Relaxed structures from a DFT study of C substituting for Si at the coincidence interface of C54 TiSi2(001) with Ti-terminated TiN(111)

They can include metastable forms and reference structures, such as a clean host or a free molecule. Learned potentials proposed many of the starting structures, and made any amorphous part.

A slab (CN57Si83Ti118, net moment 7.3 μB), relaxed in r2SCAN with the first 59 atoms held:
259
Lattice="11.873 4.1324 0 2.3153 12.3972 0 0 0 33.44" pbc="T T F"
N 5.993 2.881 12.629
N 10.833 10.036 12.637
N 9.554 12.662 12.638
N 11.152 15.067 12.637
N 1.489 0.721 12.671
N 3.136 3.07 12.661
N 10.489 5.062 12.72
N 7.623 5.269 12.656
N 4.684 5.479 12.679
N 1.853 5.725 12.714
N 12.097 7.457 12.729
N 9.222 7.666 12.7
N 6.315 7.886 12.724
N 3.45 8.088 12.681
N 7.937 10.29 12.687
N 5.061 10.464 12.736
N 2.166 10.709 12.698
N 12.441 12.46 12.67
N 6.671 12.865 12.661
Ti 6.109 4.567 13.722
Ti 10.93 11.698 13.731
Ti 4.564 2.109 13.843
Ti 7.717 6.919 13.849
Ti 9.324 9.356 13.83
Ti 5.141 12.143 13.834
Ti 1.655 2.391 13.873
Ti 8.968 4.285 13.901
Ti 3.227 4.673 13.916
Ti 4.81 7.104 13.888
Ti 1.941 7.447 13.91
Ti 12.232 9.164 13.885
Ti 3.497 9.743 13.884
Ti 8.077 11.992 13.892
Ti 2.341 12.381 13.874
Ti 12.467 14.15 13.855
Ti 9.672 14.332 13.866
Ti 10.572 6.721 13.986
Ti 6.492 9.552 13.988
Si 6.182 6.657 16.047
Si 10.833 9.557 16.049
Si 13.532 13.508 16.039
Si 8.488 13.602 16.032
Si 1.203 1.204 16.094
Si 3.486 2.709 16.054
Si 8.522 5.519 16.061
Si 8.543 10.79 16.062
Si 3.856 11.013 16.078
Si 10.798 15.091 16.07
Ti 6.071 3.892 16.218
Si 3.765 5.577 16.19
Si 1.316 6.602 16.196
Ti 10.915 12.4 16.217
Ti 1.279 3.96 16.28
Ti 10.782 3.991 16.3
Ti 3.899 8.213 16.301
Ti 8.494 8.15 16.286
Ti 6.212 12.269 16.264
Si 6.184 9.599 16.443
Si 10.831 6.714 16.457
C 6.69 12.883 5.287
Ti 4.487 2.102 6.423
Ti 8.026 11.97 6.424
Ti 5.234 12.181 6.429
Ti 1.606 2.375 6.515
Ti 8.988 4.328 6.508
Ti 6.102 4.544 6.514
Ti 3.224 4.761 6.515
Ti 10.608 6.723 6.513
Ti 7.719 6.945 6.51
Ti 4.845 7.163 6.516
Ti 1.958 7.377 6.504
Ti 12.215 9.109 6.514
Ti 9.331 9.335 6.522
Ti 6.453 9.547 6.519
Ti 3.58 9.775 6.523
Ti 10.943 11.725 6.51
Ti 2.319 12.38 6.522
Ti 12.565 14.123 6.51
Ti 9.69 14.336 6.501
N 2.993 1.428 7.669
N 7.486 3.605 7.663
N 4.603 3.836 7.659
N 1.724 4.039 7.673
N 11.986 5.781 7.676
N 9.105 5.998 7.672
N 6.22 6.217 7.673
N 3.338 6.437 7.668
N 10.716 8.386 7.677
N 7.834 8.605 7.675
N 4.956 8.825 7.678
N 2.075 9.045 7.671
N 12.332 10.781 7.667
N 9.46 10.988 7.663
N 6.57 11.217 7.671
N 3.68 11.429 7.672
N 11.064 13.394 7.664
N 8.18 13.606 7.665
N 12.685 15.788 7.673
Ti 1.484 0.695 8.901
Ti 5.979 2.89 8.881
Ti 3.11 3.105 8.895
Ti 10.486 5.057 8.911
Ti 7.602 5.276 8.893
Ti 4.717 5.502 8.897
Ti 1.845 5.707 8.904
Ti 12.1 7.445 8.913
Ti 9.216 7.665 8.909
Ti 6.335 7.883 8.915
Ti 3.453 8.103 8.91
Ti 10.843 10.048 8.899
Ti 7.958 10.269 8.901
Ti 5.059 10.491 8.906
Ti 2.181 10.705 8.908
Ti 12.445 12.447 8.891
Ti 9.568 12.653 8.883
Ti 6.681 12.878 8.899
Ti 11.181 15.062 8.898
N 4.486 2.152 10.163
N 1.608 2.371 10.182
N 8.988 4.336 10.174
N 6.099 4.553 10.16
N 3.216 4.766 10.177
N 10.604 6.72 10.191
N 7.723 6.94 10.187
N 4.831 7.164 10.188
N 1.955 7.378 10.179
N 12.219 9.109 10.188
N 9.332 9.321 10.183
N 6.449 9.547 10.19
N 3.57 9.767 10.191
N 10.947 11.719 10.165
N 8.06 11.935 10.171
N 5.182 12.152 10.183
N 12.562 14.123 10.176
N 9.673 14.33 10.152
N 14.18 16.514 10.19
Ti 2.984 1.427 11.447
Ti 7.493 3.608 11.426
Ti 4.593 3.825 11.431
Ti 6.208 6.224 11.444
Ti 12.336 10.777 11.444
Ti 9.437 10.985 11.429
Ti 11.062 13.397 11.427
Ti 8.185 13.605 11.433
Ti 1.724 4.044 11.48
Ti 11.986 5.787 11.488
Ti 9.107 5.997 11.475
Ti 3.337 6.426 11.473
Ti 10.722 8.378 11.473
Ti 7.819 8.601 11.484
Ti 4.953 8.829 11.496
Ti 2.057 9.044 11.458
Ti 6.563 11.205 11.473
Ti 3.682 11.436 11.459
Ti 12.684 15.791 11.474
Ti 4.93 1.939 18.235
Ti 12.071 14.343 18.236
Si 2.59 3.35 18.339
Si 7.368 3.343 18.294
Si 4.872 4.683 18.308
Ti 7.312 6.076 18.322
Si 2.541 8.795 18.336
Ti 9.694 10.207 18.313
Si 2.579 11.589 18.322
Si 12.118 11.601 18.307
Si 9.622 12.949 18.291
Si 4.855 12.961 18.309
Si 9.639 4.723 18.384
Ti 2.558 6.072 18.387
Ti 12.091 6.054 18.424
Si 4.993 7.459 18.404
Si 9.687 7.473 18.433
Si 7.315 8.814 18.425
Si 12.009 8.811 18.395
Ti 4.903 10.23 18.41
Si 7.356 11.559 18.362
Si 4.996 3.315 20.439
Si 7.241 12.962 20.446
Si 12.009 12.966 20.436
Ti 9.654 14.342 20.448
Si 0.167 0.52 20.515
Ti 2.574 1.944 20.489
Si 2.533 4.68 20.495
Si 7.269 4.664 20.469
Ti 4.938 6.047 20.49
Ti 9.686 6.066 20.531
Si 2.591 7.47 20.487
Si 7.334 7.452 20.517
Si 12.092 7.472 20.515
Si 4.91 8.806 20.509
Si 9.65 8.841 20.514
Ti 2.551 10.205 20.475
Ti 7.31 10.219 20.521
Ti 12.063 10.227 20.489
Si 4.961 11.629 20.509
Si 9.726 11.621 20.455
Si 12.071 15.716 20.451
Si 1.356 2.622 22.632
Si 6.116 2.617 22.605
Ti 3.765 3.995 22.592
Ti 8.526 4.009 22.587
Si 1.4 5.379 22.62
Si 6.169 5.391 22.624
Si 10.934 5.385 22.63
Si 3.716 6.753 22.585
Si 8.467 6.761 22.634
Ti 10.869 8.142 22.626
Ti 6.12 8.151 22.648
Si 3.767 9.541 22.6
Si 6.074 10.902 22.639
Si 10.826 10.895 22.596
Ti 3.727 12.277 22.634
Ti 8.477 12.282 22.581
Ti 13.234 12.278 22.596
Si 6.135 13.65 22.617
Si 10.885 13.659 22.573
Si 13.19 15.013 22.608
Si 8.523 9.55 22.656
Si 3.757 2.631 24.722
Si 3.74 5.405 24.71
Si 8.51 5.385 24.732
Si 1.323 6.751 24.73
Ti 3.742 8.131 24.709
Si 10.825 9.567 24.733
Si 3.734 10.862 24.746
Si 8.429 10.918 24.74
Ti 10.88 12.293 24.743
Si 13.3 13.639 24.744
Si 10.875 15.007 24.692
Si 1.431 1.243 24.767
Ti 1.343 4.011 24.814
Ti 6.143 3.998 24.8
Ti 10.907 4.001 24.791
Si 6.052 6.743 24.758
Si 10.841 6.749 24.752
Ti 8.474 8.114 24.799
Si 6.178 9.566 24.82
Ti 6.125 12.285 24.806
Si 8.519 13.62 24.762
Ti 4.979 1.973 26.828
Si 7.5 3.081 26.811
Si 2.704 3.245 26.84
Si 4.754 4.749 26.836
Ti 7.244 6.022 26.843
Ti 12.086 6.096 26.849
Ti 9.534 10.216 26.839
Si 2.679 11.563 26.842
Ti 12.105 14.338 26.84
Si 9.521 4.729 26.857
Ti 2.511 6.045 26.864
Si 9.783 7.358 26.883
Si 4.927 7.491 26.889
Si 2.602 8.769 26.891
Si 11.819 8.964 26.876
Ti 4.906 10.19 26.904
Si 12.16 11.615 26.85
Si 9.493 12.864 26.881
Si 4.82 12.998 26.881
Si 7.184 8.815 26.954

A slab (CN57Si83Ti118, net moment 9.9 μB), relaxed in r2SCAN with the first 59 atoms held:
259
Lattice="11.873 4.1324 0 2.3153 12.3972 0 0 0 33.44" pbc="T T F"
N 5.993 2.881 12.629
N 10.833 10.036 12.637
N 9.554 12.662 12.638
N 11.152 15.067 12.637
N 1.489 0.721 12.671
N 3.136 3.07 12.661
N 10.489 5.062 12.72
N 7.623 5.269 12.656
N 4.684 5.479 12.679
N 1.853 5.725 12.714
N 12.097 7.457 12.729
N 9.222 7.666 12.7
N 6.315 7.886 12.724
N 3.45 8.088 12.681
N 7.937 10.29 12.687
N 5.061 10.464 12.736
N 2.166 10.709 12.698
N 12.441 12.46 12.67
N 6.671 12.865 12.661
Ti 6.109 4.567 13.722
Ti 10.93 11.698 13.731
Ti 4.564 2.109 13.843
Ti 7.717 6.919 13.849
Ti 9.324 9.356 13.83
Ti 5.141 12.143 13.834
Ti 1.655 2.391 13.873
Ti 8.968 4.285 13.901
Ti 3.227 4.673 13.916
Ti 4.81 7.104 13.888
Ti 1.941 7.447 13.91
Ti 12.232 9.164 13.885
Ti 3.497 9.743 13.884
Ti 8.077 11.992 13.892
Ti 2.341 12.381 13.874
Ti 12.467 14.15 13.855
Ti 9.672 14.332 13.866
Ti 10.572 6.721 13.986
Ti 6.492 9.552 13.988
Si 6.182 6.657 16.047
Si 10.833 9.557 16.049
Si 13.532 13.508 16.039
Si 8.488 13.602 16.032
Si 1.203 1.204 16.094
Si 3.486 2.709 16.054
Si 8.522 5.519 16.061
Si 8.543 10.79 16.062
Si 3.856 11.013 16.078
Si 10.798 15.091 16.07
Ti 6.071 3.892 16.218
Si 3.765 5.577 16.19
Si 1.316 6.602 16.196
Ti 10.915 12.4 16.217
Ti 1.279 3.96 16.28
Ti 10.782 3.991 16.3
Ti 3.899 8.213 16.301
Ti 8.494 8.15 16.286
Ti 6.212 12.269 16.264
Si 6.184 9.599 16.443
Si 10.831 6.714 16.457
Ti 4.488 2.155 6.504
Ti 1.608 2.373 6.511
Ti 8.99 4.333 6.506
Ti 6.106 4.551 6.503
Ti 3.222 4.767 6.507
Ti 10.603 6.722 6.513
Ti 7.722 6.941 6.51
Ti 4.84 7.161 6.512
Ti 1.958 7.377 6.51
Ti 12.215 9.114 6.511
Ti 9.335 9.328 6.511
Ti 6.455 9.549 6.514
Ti 3.575 9.77 6.515
Ti 10.95 11.723 6.502
Ti 8.069 11.939 6.505
Ti 5.189 12.158 6.512
Ti 2.312 12.38 6.511
Ti 12.569 14.12 6.505
Ti 9.687 14.336 6.499
N 2.988 1.429 7.669
N 7.487 3.607 7.662
N 4.602 3.824 7.663
N 1.723 4.041 7.671
N 11.983 5.781 7.675
N 9.105 5.998 7.674
N 6.219 6.217 7.67
N 3.337 6.436 7.67
N 10.717 8.386 7.674
N 7.835 8.604 7.674
N 4.955 8.823 7.676
N 2.077 9.044 7.672
N 12.332 10.782 7.669
N 9.449 10.995 7.667
N 6.569 11.213 7.671
N 3.691 11.435 7.677
N 11.066 13.393 7.662
N 8.183 13.608 7.662
N 12.685 15.787 7.67
Ti 1.488 0.704 8.904
Ti 5.984 2.88 8.884
Ti 3.102 3.097 8.897
Ti 10.485 5.057 8.91
Ti 7.602 5.276 8.893
Ti 4.717 5.491 8.892
Ti 1.841 5.707 8.904
Ti 12.099 7.447 8.909
Ti 9.216 7.665 8.908
Ti 6.334 7.882 8.91
Ti 3.455 8.1 8.91
Ti 10.832 10.054 8.895
Ti 7.947 10.27 8.903
Ti 5.069 10.488 8.909
Ti 2.19 10.711 8.903
Ti 12.447 12.45 8.89
Ti 9.564 12.664 8.885
Ti 6.682 12.879 8.895
Ti 11.183 15.062 8.893
N 4.486 2.151 10.164
N 1.604 2.374 10.187
N 8.989 4.336 10.173
N 6.1 4.553 10.16
N 3.214 4.766 10.177
N 10.604 6.72 10.19
N 7.723 6.94 10.186
N 4.831 7.161 10.185
N 1.955 7.378 10.178
N 12.216 9.111 10.184
N 9.33 9.321 10.183
N 6.448 9.542 10.195
N 3.571 9.766 10.191
N 10.947 11.72 10.165
N 8.058 11.936 10.171
N 5.184 12.152 10.183
N 12.565 14.125 10.172
N 9.678 14.332 10.156
N 14.18 16.515 10.19
Ti 7.493 3.609 11.425
Ti 4.593 3.826 11.432
Ti 6.208 6.224 11.443
Ti 12.336 10.777 11.444
Ti 9.438 10.984 11.431
Ti 11.062 13.397 11.428
Ti 8.186 13.605 11.437
Ti 2.983 1.427 11.451
Ti 1.724 4.044 11.482
Ti 11.985 5.787 11.489
Ti 9.107 5.997 11.474
Ti 3.337 6.426 11.472
Ti 10.723 8.378 11.472
Ti 7.82 8.6 11.484
Ti 4.952 8.828 11.498
Ti 2.057 9.044 11.457
Ti 6.563 11.204 11.478
Ti 3.681 11.436 11.461
Ti 12.684 15.79 11.473
Ti 4.928 1.939 18.236
Ti 12.069 14.34 18.23
Si 7.364 3.345 18.29
Si 2.593 3.361 18.338
Si 4.876 4.691 18.311
Ti 7.313 6.079 18.317
Si 2.537 8.788 18.339
Ti 9.691 10.205 18.318
Si 2.579 11.587 18.322
Si 12.115 11.598 18.311
Si 9.619 12.947 18.285
Si 4.857 12.96 18.301
Si 9.647 4.727 18.378
Ti 2.559 6.073 18.395
Ti 12.097 6.056 18.422
Si 4.994 7.461 18.41
Si 9.686 7.475 18.43
Si 7.31 8.811 18.429
Si 12.01 8.81 18.401
Ti 4.898 10.228 18.408
Si 7.352 11.557 18.368
Si 4.986 3.324 20.438
Si 7.236 12.959 20.447
Si 12.011 12.961 20.432
Ti 9.65 14.342 20.433
Si 12.065 15.713 20.432
Si 0.182 0.509 20.497
Ti 2.57 1.946 20.466
Si 2.525 4.676 20.515
Si 7.267 4.667 20.456
Ti 4.934 6.059 20.5
Ti 9.676 6.07 20.52
Si 2.594 7.464 20.512
Si 7.345 7.45 20.52
Si 12.104 7.477 20.527
Si 4.905 8.812 20.516
Si 9.657 8.829 20.527
Ti 2.558 10.195 20.476
Ti 7.312 10.21 20.531
Ti 12.07 10.227 20.492
Si 4.955 11.633 20.507
Si 9.709 11.628 20.454
Si 6.115 2.608 22.577
Ti 3.775 4.011 22.622
Ti 8.534 4.025 22.567
Si 6.188 5.406 22.595
Si 10.945 5.391 22.573
Si 3.713 6.76 22.638
Ti 6.126 8.127 22.637
Si 3.749 9.506 22.636
Si 6.051 10.868 22.612
Si 10.806 10.897 22.561
Ti 3.72 12.288 22.649
Ti 8.459 12.27 22.602
Ti 13.206 12.261 22.617
Si 6.11 13.68 22.587
Si 10.867 13.667 22.562
Si 13.197 15.015 22.564
Si 1.369 2.61 22.654
Si 1.415 5.407 22.66
Si 8.501 6.751 22.7
Ti 10.88 8.136 22.652
Si 8.52 9.504 22.685
Si 3.709 2.605 24.743
Ti 6.124 4.006 24.705
Ti 10.899 3.971 24.67
Si 11.004 6.605 24.708
Si 10.891 9.662 24.726
Ti 6.085 12.275 24.713
Ti 10.814 12.279 24.697
Si 13.199 13.688 24.726
Si 10.784 15.004 24.665
Ti 1.362 4.028 24.837
Si 3.756 5.38 24.767
Si 8.601 5.366 24.759
Si 6.191 6.735 24.778
Ti 3.728 8.134 24.836
Si 6.143 9.507 24.756
Si 3.698 10.913 24.776
Si 8.415 10.889 24.773
Si 13.128 10.905 24.84
Si 8.509 13.669 24.753
Si 1.396 1.298 24.912
Ti 8.606 8.127 24.902
Si 11.035 8.14 26.601
Si 7.296 3.169 26.789
Si 2.33 9.042 26.85
Ti 12.037 14.709 26.842
Ti 4.952 1.937 26.876
Si 2.837 3.428 26.876
Si 4.906 4.759 26.884
Ti 10.126 5.439 26.899
Ti 7.377 5.845 26.932
Ti 2.634 6.248 26.864
Si 5.108 7.319 26.894
Si 7.163 8.899 26.911
Ti 4.861 10.135 26.87
Ti 9.628 10.323 26.929
Si 7.244 11.607 26.901
Si 2.655 11.655 26.857
Si 9.776 13.056 26.921
Si 11.98 11.819 27.014
Si 5.052 12.798 27.002
C 8.681 4.192 27.432
Si 9.043 7.757 27.75

A slab (N57Si84Ti118, net moment 9.8 μB), relaxed in r2SCAN with the first 59 atoms held:
259
Lattice="11.873 4.1324 0 2.3153 12.3972 0 0 0 33.44" pbc="T T F"
N 5.993 2.881 12.629
N 10.833 10.036 12.637
N 9.554 12.662 12.638
N 11.152 15.067 12.637
N 1.489 0.721 12.671
N 3.136 3.07 12.661
N 10.489 5.062 12.72
N 7.623 5.269 12.656
N 4.684 5.479 12.679
N 1.853 5.725 12.714
N 12.097 7.457 12.729
N 9.222 7.666 12.7
N 6.315 7.886 12.724
N 3.45 8.088 12.681
N 7.937 10.29 12.687
N 5.061 10.464 12.736
N 2.166 10.709 12.698
N 12.441 12.46 12.67
N 6.671 12.865 12.661
Ti 6.109 4.567 13.722
Ti 10.93 11.698 13.731
Ti 4.564 2.109 13.843
Ti 7.717 6.919 13.849
Ti 9.324 9.356 13.83
Ti 5.141 12.143 13.834
Ti 1.655 2.391 13.873
Ti 8.968 4.285 13.901
Ti 3.227 4.673 13.916
Ti 4.81 7.104 13.888
Ti 1.941 7.447 13.91
Ti 12.232 9.164 13.885
Ti 3.497 9.743 13.884
Ti 8.077 11.992 13.892
Ti 2.341 12.381 13.874
Ti 12.467 14.15 13.855
Ti 9.672 14.332 13.866
Ti 10.572 6.721 13.986
Ti 6.492 9.552 13.988
Si 6.182 6.657 16.047
Si 10.833 9.557 16.049
Si 13.532 13.508 16.039
Si 8.488 13.602 16.032
Si 1.203 1.204 16.094
Si 3.486 2.709 16.054
Si 8.522 5.519 16.061
Si 8.543 10.79 16.062
Si 3.856 11.013 16.078
Si 10.798 15.091 16.07
Ti 6.071 3.892 16.218
Si 3.765 5.577 16.19
Si 1.316 6.602 16.196
Ti 10.915 12.4 16.217
Ti 1.279 3.96 16.28
Ti 10.782 3.991 16.3
Ti 3.899 8.213 16.301
Ti 8.494 8.15 16.286
Ti 6.212 12.269 16.264
Si 6.184 9.599 16.443
Si 10.831 6.714 16.457
Ti 4.488 2.155 6.504
Ti 1.608 2.373 6.51
Ti 8.99 4.333 6.506
Ti 6.106 4.551 6.503
Ti 3.222 4.767 6.507
Ti 10.603 6.722 6.513
Ti 7.722 6.941 6.51
Ti 4.84 7.161 6.512
Ti 1.958 7.377 6.51
Ti 12.215 9.114 6.511
Ti 9.335 9.328 6.511
Ti 6.455 9.549 6.514
Ti 3.575 9.77 6.515
Ti 10.95 11.723 6.502
Ti 8.069 11.939 6.505
Ti 5.189 12.158 6.512
Ti 2.312 12.38 6.511
Ti 12.569 14.12 6.505
Ti 9.687 14.336 6.499
N 2.988 1.429 7.669
N 7.487 3.607 7.662
N 4.602 3.824 7.662
N 1.723 4.041 7.671
N 11.983 5.781 7.675
N 9.105 5.998 7.674
N 6.219 6.217 7.67
N 3.337 6.436 7.67
N 10.717 8.387 7.674
N 7.835 8.604 7.674
N 4.955 8.823 7.676
N 2.077 9.044 7.672
N 12.332 10.782 7.669
N 9.449 10.995 7.666
N 6.569 11.213 7.671
N 3.691 11.435 7.677
N 11.066 13.393 7.661
N 8.183 13.608 7.662
N 12.685 15.787 7.67
Ti 1.488 0.704 8.904
Ti 5.984 2.88 8.884
Ti 3.102 3.097 8.897
Ti 10.485 5.057 8.91
Ti 7.602 5.276 8.893
Ti 4.717 5.491 8.892
Ti 1.841 5.707 8.904
Ti 12.099 7.447 8.909
Ti 9.216 7.665 8.908
Ti 6.334 7.882 8.91
Ti 3.455 8.1 8.91
Ti 10.832 10.054 8.895
Ti 7.947 10.27 8.903
Ti 5.069 10.488 8.909
Ti 2.19 10.711 8.903
Ti 12.447 12.45 8.89
Ti 9.564 12.664 8.885
Ti 6.682 12.879 8.895
Ti 11.183 15.062 8.893
N 4.486 2.151 10.164
N 1.604 2.374 10.187
N 8.989 4.336 10.173
N 6.1 4.553 10.16
N 3.214 4.766 10.177
N 10.604 6.72 10.19
N 7.723 6.94 10.186
N 4.831 7.161 10.185
N 1.955 7.378 10.178
N 12.216 9.111 10.184
N 9.33 9.321 10.183
N 6.448 9.542 10.195
N 3.571 9.765 10.191
N 10.947 11.72 10.165
N 8.058 11.936 10.171
N 5.184 12.152 10.183
N 12.565 14.125 10.172
N 9.678 14.332 10.156
N 14.18 16.515 10.19
Ti 7.493 3.609 11.425
Ti 4.593 3.826 11.432
Ti 6.208 6.224 11.443
Ti 12.336 10.777 11.444
Ti 9.438 10.984 11.431
Ti 11.062 13.396 11.428
Ti 8.186 13.605 11.437
Ti 2.983 1.427 11.451
Ti 1.724 4.044 11.482
Ti 11.985 5.787 11.489
Ti 9.107 5.997 11.474
Ti 3.337 6.426 11.472
Ti 10.723 8.378 11.472
Ti 7.82 8.6 11.484
Ti 4.952 8.828 11.498
Ti 2.057 9.044 11.457
Ti 6.563 11.204 11.478
Ti 3.681 11.436 11.461
Ti 12.684 15.79 11.474
Ti 4.929 1.94 18.233
Ti 12.069 14.341 18.236
Si 7.367 3.344 18.295
Si 2.594 3.361 18.334
Si 4.877 4.694 18.31
Ti 7.315 6.077 18.32
Si 2.538 8.79 18.34
Ti 9.692 10.208 18.316
Si 2.579 11.585 18.321
Si 12.12 11.603 18.314
Si 9.619 12.95 18.289
Si 4.857 12.959 18.3
Si 9.645 4.723 18.384
Ti 2.56 6.075 18.39
Ti 12.096 6.055 18.421
Si 4.995 7.46 18.41
Si 9.686 7.474 18.429
Si 7.309 8.809 18.429
Si 12.012 8.815 18.401
Ti 4.899 10.228 18.406
Si 7.354 11.556 18.363
Si 4.989 3.323 20.431
Si 7.242 12.96 20.439
Si 12.005 12.965 20.446
Ti 9.657 14.341 20.447
Si 12.066 15.716 20.448
Si 0.18 0.508 20.495
Ti 2.571 1.947 20.461
Si 2.528 4.677 20.5
Si 7.274 4.664 20.469
Ti 4.941 6.055 20.502
Ti 9.677 6.072 20.522
Si 7.357 7.45 20.528
Si 2.592 7.465 20.504
Si 12.099 7.473 20.519
Si 4.912 8.811 20.51
Si 9.651 8.831 20.52
Ti 2.556 10.197 20.479
Ti 7.314 10.213 20.526
Ti 12.065 10.23 20.497
Si 4.955 11.635 20.502
Si 9.716 11.629 20.455
Si 1.363 2.606 22.644
Si 6.115 2.63 22.573
Ti 3.767 4.007 22.605
Ti 8.536 4.021 22.601
Si 1.412 5.392 22.634
Si 6.195 5.407 22.609
Si 10.942 5.377 22.573
Si 3.722 6.76 22.623
Ti 6.126 8.127 22.635
Ti 10.879 8.147 22.63
Si 3.752 9.506 22.622
Si 6.058 10.87 22.602
Si 10.805 10.915 22.585
Ti 3.725 12.292 22.645
Ti 8.458 12.27 22.593
Ti 13.22 12.264 22.616
Si 6.112 13.677 22.573
Si 10.876 13.67 22.603
Si 13.197 15.009 22.584
Si 8.502 6.731 22.724
Si 8.529 9.506 22.679
Si 3.702 2.609 24.715
Ti 6.142 4.006 24.74
Ti 10.886 3.969 24.7
Si 3.768 5.381 24.737
Si 10.96 6.648 24.654
Si 6.149 9.516 24.746
Si 10.908 9.653 24.726
Si 3.72 10.894 24.743
Ti 6.077 12.275 24.7
Si 8.487 13.689 24.705
Si 13.219 13.659 24.735
Si 10.817 15.032 24.741
Ti 1.358 4.023 24.813
Si 8.596 5.335 24.85
Si 1.321 6.74 24.792
Si 6.22 6.744 24.779
Ti 3.758 8.13 24.807
Si 8.422 10.902 24.759
Ti 10.832 12.282 24.776
Si 1.369 1.299 24.915
Ti 8.621 8.135 24.916
Si 11.087 8.186 26.619
Ti 4.914 1.945 26.837
Si 7.341 3.205 26.84
Si 2.781 3.372 26.842
Si 4.862 4.738 26.825
Ti 10.226 5.617 26.84
Si 2.387 8.949 26.837
Si 2.66 11.575 26.8
Si 9.51 13.064 26.843
Ti 2.646 6.178 26.875
Si 5.092 7.337 26.887
Si 7.153 8.909 26.902
Ti 4.883 10.171 26.865
Ti 9.639 10.33 26.916
Si 7.254 11.627 26.875
Si 12.162 11.557 26.916
Ti 12.068 14.514 26.877
Ti 7.358 5.955 26.98
Si 5.014 12.837 26.961
Si 9.079 7.846 27.739
Si 8.774 4.158 28.323
